Simulation summary

## clean NiAl(110) surface, reaction MoO2Cl2 → MoO2Cl* + Cl* at a full inhibitor layer of aniline (bound by aniline → C6H6N* + ½ H2; 4.3 per nm²), 0.92 nm² periodic slab model
rev-vdW-DF2//r2SCAN+rVV10 results
remark: not checked against measurements; from a constrained structure, not a true saddle; the inhibitors move aside, over an unknown barrier; the top may be a constrained point on the way into the layer
TS energy relative to separated reactants: 1.31 eV
inhibitor-induced shift in transition-state energy (inhibited minus uninhibited surface, each at its best site): 3.49 eV

## hydroxylated α-cristobalite SiO₂(101) (4.9 single silanols/nm²), reaction O-H* + MoCl5 → O-MoCl4* + HCl at a full inhibitor layer of (dimethylamino)trimethylsilane (bound by SiMe3(NMe2) + H* → SiC3H9* + C2H7N; 2.5 per nm²), 1.63 nm² periodic slab model
HSE06-D3(BJ)//r2SCAN+rVV10 results
remark: not checked against measurements
TS energy relative to separated reactants: 1.35 eV
activation barrier from the adsorbed state: 1.96 eV
inhibitor-induced shift in transition-state energy (inhibited minus uninhibited surface, each at its best site): 2.43 eV
ΔE_rxn (separated reactants → adsorbed products): 0.77 eV
overall energy change of reaction from isolated reactants to isolated products: 0.31 eV

## clean Ru(0001), reaction Al(iBu)3 → Al(iBu)2* + iBu* (Al(iBu)3 = triisobutylaluminium) at a full inhibitor layer of aniline (bound by aniline → C6H6N* + ½ H2; 1.9 per nm²), less one molecule per cell,, 1.57 nm² periodic slab model
optB88-vdW//r2SCAN+rVV10 results
remark: not checked against measurements; from a constrained structure, not a true saddle
TS energy relative to separated reactants: -2.21 eV

## hydrogen-passivated Si₀.₅Ge₀.₅(100)-(2×1) surface with a single H on every dimer atom, reaction Si-H* + MoF6 → Si-F* + MoHF5, 1.22 nm² periodic slab model
HSE06-D3(BJ)//r2SCAN+rVV10 results
remark: r2SCAN+rVV10 missed its lab check on barriers; one random arrangement of the alloy; the path was followed in a higher electronic state
TS energy relative to separated reactants: 0.31 eV

## clean Cu(111), reaction RuCpEt(CO)2 → Ru(C5H5)Et(CO)* + CO* (RuCpEt(CO)2 = dicarbonyl(cyclopentadienyl)(ethyl)ruthenium) at a full inhibitor layer of butanethiol (bound by BuSH → C4H9S* + ½ H2; 6.1 per nm²), less one molecule per cell,, 1.48 nm² periodic slab model
r2SCAN+rVV10 results
remark: not checked against measurements
TS energy relative to separated reactants: 2.20 eV
activation barrier from the adsorbed state: 2.73 eV
inhibitor-induced shift in transition-state energy (inhibited minus uninhibited surface, each at its best site): 2.92 eV
ΔE_rxn (separated reactants → adsorbed products): 2.05 eV

## TiN(111), with a full layer of O in the places of the next N, and H on one O in three, reaction Ru(PhEt)(Et-chd) → Ru(PhEt)* + Et-chd (with further changes of bonds; Ru(PhEt)(Et-chd) = (1-ethyl-1,4-cyclohexadiene)(ethylbenzene)ruthenium), 0.93 nm² cell
rev-vdW-DF2//r2SCAN+rVV10 results
remark: r2SCAN+rVV10 missed its lab check on barriers; from a constrained structure, not a true saddle
TS energy relative to separated reactants: 0.12 eV

## hydroxyl-covered hexagonal La₂O₃(0001) (OH coverage 10.0 nm⁻²), reaction HfCl4 → HfCl3* + Cl* at a full inhibitor layer of aniline (bound by aniline + OH* → C6H6N* + H2O; 3.3 per nm²), less one molecule per cell,, 1.20 nm² periodic slab model
ωB97M-V//r2SCAN+rVV10 results
remark: not checked against measurements; from a constrained structure, not a true saddle; the inhibitors move aside, over an unknown barrier; the slab has a lower form; the surface has many forms, and lower ones may exist
TS energy relative to separated reactants: -1.57 eV
activation barrier from the adsorbed state: 0.35 eV
inhibitor-induced shift in transition-state energy (inhibited minus uninhibited surface, each at its best site): 1.70 eV

## hydroxylated wurtzite ZnO(0001), with 5.6 bridging OH per nm², reaction Ru(EtCp)2 → Ru(EtCp)* + EtCp* (Ru(EtCp)2 = bis(ethylcyclopentadienyl)ruthenium) at a full inhibitor layer of (dimethylamino)trimethylsilane (bound by SiMe3(NMe2) + H* → SiC3H9* + C2H7N; 2.8 per nm²), 1.44 nm² cell
optB88-vdW//r2SCAN+rVV10 results
remark: not checked against measurements; from a constrained structure, not a true saddle; other bonds change too; the polar slab has an unscreened field
TS energy relative to separated reactants: 5.21 eV
activation barrier from the adsorbed state: 5.87 eV
inhibitor-induced shift in transition-state energy (inhibited minus uninhibited surface, each at its best site): 4.87 eV